First-principles data

r²SCAN+rVV10 run on In₄GeSb₂Te [I4̄2m, no. 121], T = 600 K finished: phonon frequency at which cumulative κ_lat reaches 50% of the total = 28 cm⁻¹, phonon frequency at which cumulative κ_lat reaches 90% of the total = 70 cm⁻¹
r²SCAN+rVV10 run on SiS (silicon monosulfide) [Cmc2₁, no. 36], T = 600 K finished: phonon frequency at which cumulative κ_lat reaches 50% of the total = 126 cm⁻¹, phonon frequency at which cumulative κ_lat reaches 90% of the total = 276 cm⁻¹
DFT-r2SCAN run on TiSn₇O₁₆ [Immm, no. 71], T = 300 K finished: phonon frequency at which cumulative κ_lat reaches 50% of the total = 85 cm⁻¹, phonon frequency at which cumulative κ_lat reaches 90% of the total = 189 cm⁻¹
r²SCAN+rVV10 run on Ba₅Sb₄ [Cmce, no. 64], T = 300 K finished: phonon frequency at which cumulative κ_lat reaches 50% of the total = 26 cm⁻¹, phonon frequency at which cumulative κ_lat reaches 90% of the total = 79 cm⁻¹
DFT-r2SCAN run on LiAg₃O₂ [Ibam, no. 72], T = 300 K finished: phonon frequency at which cumulative κ_lat reaches 50% of the total = 55 cm⁻¹, phonon frequency at which cumulative κ_lat reaches 90% of the total = 151 cm⁻¹
DFT-r2SCAN run on Ba2Mg3H10 [C2/m], at 300 K finished: phonon frequency at which cumulative κ_lat reaches 50% of the total = 46 cm⁻¹, phonon frequency at which cumulative κ_lat reaches 90% of the total = 215 cm⁻¹
r²SCAN+rVV10 run on orthorhombic silicon disulfide, T = 300 K finished: phonon frequency at which cumulative κ_lat reaches 50% of the total = 145 cm⁻¹, phonon frequency at which cumulative κ_lat reaches 90% of the total = 324 cm⁻¹
r²SCAN+rVV10 run on Cd₂SnAs₄ [Pnma, no. 62], T = 600 K finished: phonon frequency at which cumulative κ_lat reaches 50% of the total = 24 cm⁻¹, phonon frequency at which cumulative κ_lat reaches 90% of the total = 67 cm⁻¹
r²SCAN+rVV10 run on Ba₂FeS₃ [Pnma, no. 62], T = 300 K finished: phonon frequency at which cumulative κ_lat reaches 50% of the total = 40 cm⁻¹, phonon frequency at which cumulative κ_lat reaches 90% of the total = 92 cm⁻¹
DFT-r2SCAN run on LiLuW₂O₈ [P2/c, no. 13], T = 600 K finished: phonon frequency at which cumulative κ_lat reaches 50% of the total = 60 cm⁻¹, phonon frequency at which cumulative κ_lat reaches 90% of the total = 622 cm⁻¹
r²SCAN+U run on HP-vanadyl pyrophosphate, T = 300 K finished: phonon frequency at which cumulative κ_lat reaches 50% of the total = 65 cm⁻¹, phonon frequency at which cumulative κ_lat reaches 90% of the total = 201 cm⁻¹
DFT-r2SCAN run on ordered CaMgGe₀.₅Si₀.₅ [P4mm, no. 99], T = 600 K finished: phonon frequency at which cumulative κ_lat reaches 50% of the total = 74 cm⁻¹, phonon frequency at which cumulative κ_lat reaches 90% of the total = 179 cm⁻¹